With DFT (PBEsol), we obtain for tetragonal RbLi2PSe4 (I-42m, no. 121) a hole eff. mass (directional harmonic avg.) of 1.809 m_0, a VRH shear modulus G of 12.48 GPa, a Young's modulus (Voigt–Reuss–Hill average) of 32.26 GPa, an elastic stiffness coefficient c11 of 47.42 GPa, an elastic stiffness coefficient c12 of 26.21 GPa and an elastic stiffness coefficient c13 of 15.65 GPa.
Calculations on monoclinic NaKH4N2 (Pm, no. 6) with r²SCAN+D4 (remark: doubtful) yield a hole eff. mass (directional harmonic avg.) of 1.453 m_0.